Computed values

At the MGGAC level, Ti substituting for Ag in AgBC4N4 in P-43m (1 in 4) shows a total spin moment per cell of 3 μ_B and a largest on-site spin moment of 1.516 μ_B.
According to DFT (r2SCAN), the C_P defect (4-fold site) in rubidium potassium gold phosphide RbKAuP in Amm2, orthorhombic (site fraction 1/8) has a total spin moment per cell of 1 μ_B and a largest on-site spin moment of 0.372 μ_B.
According to DFT-PBEsol, the Se_Br defect in a sheet of scandium bromide (ScBr3) (x_Se = 16.7%) has a total spin moment per cell of 1 μ_B and a largest on-site spin moment of 0.577 μ_B.
According to SCAN, a neutral Mo vacancy in MgZnMo2N4 in P-3m1 (32-atom cell) (remark: doubtful: the moment doesn't fit the electron count, so bands are partly filled on this k-mesh) has a total spin moment per cell of 0.624 μ_B and a largest on-site spin moment of 0.175 μ_B.
At the WC level, the V_I[0] defect (next to 1 Cs, 3 In and 2 Tl) in cesium thallium indium iodide CsTlIn2I4 in P2/m, monoclinic (simulation box of 32 atoms) shows a total spin moment per cell of 0.998 μ_B and a largest on-site spin moment of 0.253 μ_B.
At the DFT (LDA) level, the Fe_V defect in zircon scandium vanadate (x_Fe = 25%) shows a total spin moment per cell of 3 μ_B and a largest on-site spin moment of 2.059 μ_B.
At the TM level, the Cl_S defect (next to 3 Cr and 1 Mg) in magnesium indium chromium sulfide Mg2InCr3S8 in R-3m, rhombohedral (site fraction 1/16) (remark: not the ground state) shows a total spin moment per cell of 18.97 μ_B and a largest on-site spin moment of 3.166 μ_B.
At the r2SCAN+rVV10 level, the V_Sr[0] defect (site 1 of 2) in strontium hafnium cobalt oxide Sr4HfCoO8 in Cmmm, orthorhombic (simulation box of 28 atoms) shows a total spin moment per cell of 4 μ_B and a largest on-site spin moment of 1.374 μ_B.
According to r2SCAN+rVV10, the V_Se[0] defect (site 2 of 2) in ordered BaS0.25Se0.75 in R-3m, rhombohedral (simulation box of 32 atoms) (remark: doubtful: the moment doesn't fit the electron count, so bands are partly filled on this k-mesh) has a total spin moment per cell of 0.906 μ_B and a largest on-site spin moment of 0.022 μ_B.
At the DFT-PBEsol level, a neutral P vacancy (next to 3 Al and 1 In) in InAlPSb in R3m (32-atom cell) (remark: doubtful) shows a total spin moment per cell of 0.432 μ_B and a largest on-site spin moment of 0.053 μ_B.
At the DFT (r2SCAN) level, the Ti_Zn defect in zinc telluride (ZnTe) in P6422, hexagonal (site fraction 1/12) shows a total spin moment per cell of 2 μ_B and a largest on-site spin moment of 1.630 μ_B.
At the DFT (r2SCAN) level, the V_In[0] defect (site 5 of 6) in In6PAs4Sb in P3m1, trigonal (simulation box of 36 atoms) (remark: doubtful: the moment doesn't fit the electron count, so bands are partly filled on this k-mesh) shows a total spin moment per cell of 0.733 μ_B and a largest on-site spin moment of 0.171 μ_B.
At the WC level, the Mn_Cd defect (next to 1 Se and 3 Te) in Cd2Hg2SeTe3 in Pm, monoclinic (site fraction 1/8) (remark: doubtful: the moment doesn't fit the electron count, so bands are partly filled on this k-mesh) shows a total spin moment per cell of 4.889 μ_B and a largest on-site spin moment of 4.568 μ_B.
According to r2SCAN+rVV10, the Na_Mg defect in bridgmanite (magnesium metasilicate) (site fraction 1/8) has a total spin moment per cell of 1 μ_B and a largest on-site spin moment of 0.107 μ_B.
According to DFT (r2SCAN), the Vac_Te[0] defect (site 4 of 8) in tungsten molybdenum vanadium telluride WMo2VTe8 in P3m1, trigonal (simulation box of 36 atoms) has a total spin moment per cell of 5.061 μ_B and a largest on-site spin moment of 1.260 μ_B.
At the rVV10 level, Se substituting for Br (site 1 of 2) in Tl2ReBr6 in C2/m (1 in 24) (remark: not the ground state; doubtful: the moment doesn't fit the electron count, so bands are partly filled on this k-mesh) shows a total spin moment per cell of 10.77 μ_B and a largest on-site spin moment of 2.022 μ_B.